Calculated properties

Formula & Space group & System & Theory & Remark & Result \\
\hline
LiAg5Pb2 & Pm & - & PET-MAD-S 1.6 (machine-learned potential) & - & average volume per atom 19.8 Å³/atom \\
BeSiCS & - & isolated sheet & RPBE+D3+SOC & doubtful & conduction band minimum below the vacuum level 4.35 eV \\
Ti$_3$HfCN$_3$ & R3m & under biaxial strain of -1% in the (0001) plane & optB88-vdW & - & average volume per atom 10.1 Å³/atom \\
In$_2$YAlN$_4$ & P3m1 & - & PBE & doubtful & direction-averaged optical dielectric constant 7.602 \\
La$_3$YO$_6$ & R$\bar{3}$ & - & SCAN & doubtful: it includes the strain energy of another functional's geometry & formation energy -3.85 eV/atom \\
1T-platinum disulfide & P$\bar{3}$m1 & - & rVV10 & - & arithmetic mean of the Voigt and Reuss shear moduli 36.31 GPa; isotropic Young's modulus in the Voigt–Reuss–Hill (VRH) scheme 88.94 GPa; stiffness matrix element C11 193.9 GPa; stiffness matrix element C12 58.20 GPa; stiffness matrix element C13 30.20 GPa \\
Fe$_4$CoPt$_2$Ni & Amm2 & [001]–[010] shear strain: +5.4% & PBEsol & - & D(E) averaged from about 0.2 eV below to about 0.2 eV above E$_F$ 1.000 states/eV per atom; electron spin polarization in an energy window around E$_F$ -48.21 %; maximum local spin moment 2.657 μ_B; E$_{strained}$ − E$_{unstrained}$ 7.265 meV atom⁻¹; stress in shear 3.411 GPa \\
WTeS$_6$ & R$\bar{3}$ & - & PBE & - & formation energy 0.02 eV/atom \\